Simulation summary

compound	theory	remark	result
film of cubic LuRh<sub>2</sub> (111) on tetragonal MoSi<sub>2</sub> (110)	r2SCAN+rVV10	-	separation work 4.30 J/m²; shortest film–substrate distance 2.43 Å; contact potential V<sub>c</sub> 1.07 eV
film of monoclinic As<sub>2</sub>S<sub>3</sub> (010) on tetragonal AgInS<sub>2</sub> (110)	r2SCAN+rVV10	-	separation work 0.34 J/m²; shortest film–substrate distance 2.81 Å; potential step due to the interface dipole -0.69 eV
film of hexagonal WS<sub>2</sub> (0001) on rhombohedral LaAlO<sub>3</sub> (0001)	r2SCAN+rVV10	-	separation work 0.38 J/m²; shortest film–substrate distance 2.99 Å; potential step due to the interface dipole 0.03 eV
Pnma NiGe(011) on Pna21 MgGeN2(100)	r2SCAN+rVV10	this method failed a lab check: work of separation	separation work 2.31 J/m²
Pt(001) on HfO2(110) (polar orthorhombic hafnia structure)	r2SCAN+rVV10	this method failed a lab check: a work of adhesion's change between two substrates	ideal work of separation (W<sub>sep</sub>) 1.77 J/m²; work of adhesion (lesser of the work of separation and twice the metal surface energy) 1.77 J/m²; contact angle (CA) 107 degrees
film of tetragonal NbP (101) on zircon-type ZrSiO<sub>4</sub> (100)	r2SCAN+rVV10	this method failed a lab check: work of separation	separation work 1.49 J/m²
film of monoclinic Pd<sub>5</sub>B<sub>2</sub> (100) on cubic CoSi (110)	r2SCAN+rVV10	-	separation work 3.31 J/m²; shortest film–substrate distance 2.31 Å; contact potential V<sub>c</sub> -0.74 eV
fluorite-structured SrF<sub>2</sub> (111) with a Rh (111) overlayer	r2SCAN+rVV10	this method failed a lab check: a work of adhesion's change between two substrates	ideal work of separation (W<sub>sep</sub>) 0.59 J/m²; work of adhesion (lesser of the work of separation and twice the metal surface energy) 0.59 J/m²; contact angle (CA) 141 degrees